DFT results

Na4NiTeO6 [No. 2], neutral Ni vacancy (V_Ni), simulation box of 48 atoms | DFT (r2SCAN) | net spin magnetisation per cell: 6 μ_B | largest on-site spin moment: 1.888 μ_B
anti-NiAs-type rhodium monoboride | DFT (r2SCAN) | DOS near E_F (about ±0.4 eV): 0.121 states/eV per atom
RbMoTeO6 [No. 149], (11-20) surface, 8.0 Å thin film | DFT (r2SCAN) | mean distance to the closest neighbouring atom: 1.942 angstrom | slab thickness between the outermost nuclei: 7.943 angstrom | separation of the closest pair of atoms: 1.706 angstrom
Y2Pt8P [No. 8], neutral Pt vacancy (V_Pt) (site 4 of 5), simulation box of 33 atoms | DFT-PBEsol | DOS near E_F (about ±0.4 eV): 0.475 states/eV per atom